DFT results

At the r²SCAN+rVV10 level, Pt(SO4)2 (space group C2/m) shows a lattice thermal conductivity along the a axis at 300 K from the Boltzmann transport equation with r2SCAN of 1.80 W/m·K, a b-axis κl at T = 300 K obtained by solving the BTE with the r²SCAN functional of 0.64 W/m·K, a lattice thermal conductivity along [001] at 300 K obtained by solving the BTE with r2SCAN force constants of 13.27 W/m·K, a Λ50 at 300 K (phonon BTE, r2SCAN) of 18.5 nm, an average lattice thermal conductivity κL at 300 K without isotope scattering (Boltzmann transport equation, r2SCAN) of 5.09 W/m·K and a Γ_4ph/Γ_total of heat-carrying phonons at 300 K (r2SCAN, BTE) of 18.1 %.